DFT results

compound & space group & measured & theory & remark & result \\
\hline
Ca2Y2CAs2 & P-6m2, hexagonal & - & SevenNet-l3i5 (machine-learned potential) & - & G_Hill 22.30 GPa; E_Hill 59.88 GPa; elastic modulus C11 83.24 GPa; elastic modulus C12 56.16 GPa; elastic modulus C13 41.95 GPa; elastic modulus C33 128.1 GPa \\
GePb3C3Sn & Cm, monoclinic & - & PET-OMAD-S (machine-learned potential) & - & G_Hill 41.60 GPa; E_Hill 106.2 GPa; maximum phonon frequency at Γ (simulation cell) 546.1 cm^-1 \\
LaScNb2O8 & C2, monoclinic & - & LDA & - & G_Hill 57.94 GPa; E_Hill 155.8 GPa; Voigt-Reuss-Hill Poisson ratio ν_VRH 0.344; speed of sound (longitudinal, polycrystalline) 6.474 km/s; transverse sound velocity vt of the polycrystalline aggregate 3.155 km/s; θD from elastic constants 463.1 K \\
BaSrHfTiO6 & Pmm2 & - & MACE-MPA-0 (machine-learned potential) & - & G_Hill 83.65 GPa; E_Hill 208.4 GPa; maximum phonon frequency at Γ (simulation cell) 753.7 cm^-1; Voigt-Reuss-Hill Poisson ratio ν_VRH 0.246; speed of sound (longitudinal, polycrystalline) 6.133 km/s; transverse sound velocity vt of the polycrystalline aggregate 3.560 km/s \\
ordered In0.25Ga0.75Sb & P-43m, cubic & - & PET-OMat-S (machine-learned potential) & - & G_Hill 24.74 GPa; E_Hill 62.14 GPa; elastic modulus C11 64.83 GPa; elastic modulus C12 31.18 GPa; elastic modulus C44 32.04 GPa; maximum phonon frequency at Γ (simulation cell) 200.1 cm^-1 \\
LiCuCl2 & P3m1 & - & PBE & - & G_Hill 9.96 GPa; E_Hill 27.20 GPa; elastic modulus C11 49.72 GPa; elastic modulus C12 30.23 GPa; elastic modulus C13 22.94 GPa; elastic modulus C33 53.46 GPa \\
Si2N2O & Cmc21 & shear modulus = 100 GPa (ceramic, 99.6% dense), Young's modulus = 230 GPa (ceramic, extrapolated to zero porosity, MgO additive, ultrasonic phase comparison), Poisson's ratio = 0.2 (ceramic, extrapolated to zero porosity, MgO additive, ultrasonic phase comparison) & MACE-MPA-0 (machine-learned potential) & - & G_Hill 93.40 GPa; E_Hill 225.3 GPa; Voigt-Reuss-Hill Poisson ratio ν_VRH 0.206; speed of sound (longitudinal, polycrystalline) 9.620 km/s; transverse sound velocity vt of the polycrystalline aggregate 5.851 km/s; θD from elastic constants 836.1 K \\
Hf2TiS3Se3 & P3m1, trigonal & - & MACE-MPA-0+D3(BJ) (machine-learned potential) & - & G_Hill 24.54 GPa; E_Hill 59.56 GPa; elastic modulus C11 128.6 GPa; elastic modulus C12 24.52 GPa; elastic modulus C13 8.55 GPa; elastic modulus C33 34.92 GPa \\
ordered InSb0.25As0.75 & P-43m, cubic & - & PBE & doubtful: the k-mesh, or the interpolation on it, may be too coarse & G_Hill 17.10 GPa; E_Hill 45.56 GPa; Voigt-Reuss-Hill Poisson ratio ν_VRH 0.332; theoretical Vickers hardness (Hv, empirical model) 2.582 GPa; speed of sound (longitudinal, polycrystalline) 3.569 km/s; transverse sound velocity vt of the polycrystalline aggregate 1.789 km/s \\
zinc blende InSb & - & shear modulus = 23 GPa (isotropic average), Young's modulus = 61.9 GPa (zincblende, isotropic polycrystal average), C11 = 67.2 GPa (ZnS type, single crystal, adiabatic), C12 = 36.5 GPa (cubic), C44 = 30.2 GPa (ZnS type, single crystal, adiabatic), Poisson's ratio = 0.27 (sphalerite) & LDA & doubtful & G_Hill 13.80 GPa; E_Hill 37.68 GPa; elastic modulus C11 61.14 GPa; elastic modulus C12 39.11 GPa; elastic modulus C44 16.05 GPa; Voigt-Reuss-Hill Poisson ratio ν_VRH 0.365 \\
Hf5TiMo2N4 & C2, monoclinic & - & PET-OMAD-S (machine-learned potential) & - & G_Hill 93.49 GPa; E_Hill 240.0 GPa; maximum phonon frequency at Γ (simulation cell) 645.6 cm^-1; mixing energy relative to Ti3MoN2 and Hf3MoN2 in the Imm2 structure 13.34 meV per atom; Voigt-Reuss-Hill Poisson ratio ν_VRH 0.283; speed of sound (longitudinal, polycrystalline) 5.116 km/s \\
ordered Sn0.375Si0.125Ge0.5 & P-43m, cubic & - & GFN1-xTB (tight binding) & - & G_Hill 24.20 GPa; E_Hill 64.96 GPa; mixing energy relative to SnGe and SiGe in the F-43m structure -22.81 meV per atom \\
FePd & R-3m, rhombohedral & - & SevenNet-l3i5 (machine-learned potential) & - & G_Hill 36.99 GPa; E_Hill 104.1 GPa; elastic modulus C11 276.6 GPa; elastic modulus C12 172.1 GPa; elastic modulus C13 154.3 GPa; elastic modulus C33 198.1 GPa \\
Zr3CN & R3c, rhombohedral & - & PET-MAD-S 1.6 (machine-learned potential) & - & G_Hill 107.8 GPa; E_Hill 265.3 GPa; elastic modulus C11 304.9 GPa; elastic modulus C12 88.92 GPa; elastic modulus C13 93.45 GPa; elastic modulus C33 312.7 GPa \\
Fe3Ru & Pm-3m, cubic & - & PET-OMat-S (machine-learned potential) & - & G_Hill 105.9 GPa; E_Hill 243.7 GPa; maximum phonon frequency at Γ (simulation cell) 214.3 cm^-1; ΔH_mix from the Fm-3m end members Ru and Fe 31.18 meV per atom; Voigt-Reuss-Hill Poisson ratio ν_VRH 0.150; speed of sound (longitudinal, polycrystalline) 5.125 km/s \\
CoCu & R-3m & - & MEAM (force field) & - & G_Hill 67.03 GPa; E_Hill 180.6 GPa; elastic modulus C11 302.2 GPa; elastic modulus C12 147.2 GPa; elastic modulus C13 147.2 GPa; elastic modulus C33 286.7 GPa \\
AlIn3P2AsSb & Pmm2, orthorhombic & - & PBE & doubtful & G_Hill 28.24 GPa; E_Hill 71.92 GPa; Voigt-Reuss-Hill Poisson ratio ν_VRH 0.273; theoretical Vickers hardness (Hv, empirical model) 4.265 GPa; speed of sound (longitudinal, polycrystalline) 4.387 km/s; transverse sound velocity vt of the polycrystalline aggregate 2.451 km/s \\
RbKCu6S4 & Cm, monoclinic & - & PET-MAD-S 1.6 (machine-learned potential) & - & G_Hill 21.83 GPa; E_Hill 56.64 GPa; maximum phonon frequency at Γ (simulation cell) 319.7 cm^-1; mixing energy relative to KCu3S2 and RbCu3S2 in the C2/m structure 1.753 meV per atom; Voigt-Reuss-Hill Poisson ratio ν_VRH 0.297; speed of sound (longitudinal, polycrystalline) 3.968 km/s \\
Sn2Ge2Se3Te & Pm, monoclinic & - & LDA & - & G_Hill 22.01 GPa; E_Hill 54.90 GPa; Voigt-Reuss-Hill Poisson ratio ν_VRH 0.247 \\
AlBAs2 & P-4m2, tetragonal & - & PBE+D3 & - & G_Hill 63.38 GPa; E_Hill 153.7 GPa; Voigt-Reuss-Hill Poisson ratio ν_VRH 0.212; speed of sound (longitudinal, polycrystalline) 6.381 km/s; transverse sound velocity vt of the polycrystalline aggregate 3.857 km/s; θD from elastic constants 481.9 K \\
ordered AlAs0.5Sb0.5 & Cm, monoclinic & - & optB88-vdW & - & G_Hill 34.70 GPa; E_Hill 86.37 GPa \\
FeCo2Si6 & P-3m1 & - & PET-OMat-S (machine-learned potential) & - & G_Hill 68.89 GPa; E_Hill 178.1 GPa; elastic modulus C11 243.1 GPa; elastic modulus C12 95.33 GPa; elastic modulus C13 89.42 GPa; elastic modulus C33 253.2 GPa \\
Zn6Al3GaO12 & Pm, monoclinic & - & SevenNet-l3i5 (machine-learned potential) & - & G_Hill 49.16 GPa; E_Hill 134.1 GPa; maximum phonon frequency at Γ (simulation cell) 734.9 cm^-1; mixing energy relative to Zn3Ga2O6 and Zn3Al2O6 in the R3m structure 15.08 meV per atom \\
Na4O12IBr3 & R3, rhombohedral & - & MACE-MPA-0 (machine-learned potential) & - & G_Hill 14.46 GPa; E_Hill 35.67 GPa; maximum phonon frequency at Γ (simulation cell) 765.2 cm^-1; mixing energy relative to NaO3Br and NaO3I in the P213 structure 2.425 meV per atom; Voigt-Reuss-Hill Poisson ratio ν_VRH 0.234; speed of sound (longitudinal, polycrystalline) 3.533 km/s \\